Simulation summary

- Sn3Ge3Si2 (P3m1, trigonal): DFT (r2SCAN) volume 26.5 Å³/atom
- Nb2WB6 (R-3m, rhombohedral): LDA (VWN) DOS near EF (about ±0.2 eV) 0.411 states/eV per atom
- SrAl2C2 (P-3m1): DFT (r2SCAN) hole effective mass (harmonic mean over directions) 0.459 m0
- Cd3STe2 (Imm2, orthorhombic), -3% isotropic strain within the (001) plane: hybrid DFT (HSE06) volume 31.0 Å³/atom
- Al4AsSb3 (P-4m2, tetragonal), ε_[100] = -2%, uniaxial: DFT (r2SCAN) volume 27.5 Å³/atom
- LiAg2Ga3O6 (C2/m, monoclinic): DFT (r2SCAN) volume 11.6 Å³/atom
- Mg2Pb3 (R-3m, rhombohedral): HISS (remark: without LO-TO splitting) highest optical phonon frequency at Γ 218 cm^-1
- Zr4Al (I4/m, tetragonal): r2SCAN+SOC DOS near EF (about ±0.4 eV) 1.090 states/eV per atom
- YPb2SbO6 (C2/m), +4.5% shear strain between [001] and [010]: MACE-MPA-0 (machine-learned potential) (remark: without LO-TO splitting) highest optical phonon frequency at Γ 684 cm^-1
- LiScAgAl (F-43m): MACE-MPA-0 (machine-learned potential) ΔEf -0.30 eV per atom
- PNO2Br6 (C2/m, monoclinic): rVV10 mass per unit volume 3.717 g/cm3, ⟨dNN⟩ 2.047 Å, lattice constant a 11.16 Å, lattice parameter b 7.179 Å, c-axis lattice parameter 6.274 Å, lattice angle β of the conventional cell 98.45 deg
- Nb2InC (niobium indium carbide) (R3m, rhombohedral): DFT (PBEsol) DOS near EF (about ±0.2 eV) 0.412 states/eV per atom, Fermi velocity averaged over the Fermi surface 4.523 10⁵ m/s, orientationally averaged unscreened plasma frequency 4.195 eV, basal-plane Drude plasma energy ħω_p 4.843 eV, intraband plasma energy for polarisation parallel to the c axis 2.429 eV, orientation-averaged ρλ product 15.32 10⁻¹⁶ Ω m²
- Ba2AuO2F (R-3m, rhombohedral), cell parameters taken from Ba2AgO2F: DFT (r2SCAN) theoretical lowest direct bandgap 2.793 eV
- BeCd2ZnTe4 (R3m, rhombohedral), +1% isotropic strain within the (0001) plane: PET-OMAD-S (machine-learned potential) elastic strain energy 1.337 meV/atom, avg. in-plane stress (+ = tension) 0.742 GPa
- Lu2NBi (P4/nmm, tetragonal): hybrid DFT (HSE06) ΔEf -1.38 eV per atom
- Li4CuNI2 (Immm): DFT (PBEsol) min. optical phonon freq. at Γ (imag. as negative) 54.74 cm^-1